Compound & Symmetry & Functional & Calculated band gap [eV] \\
\hline
Na4BaO3 & R-3m & HSE & 3.94 \\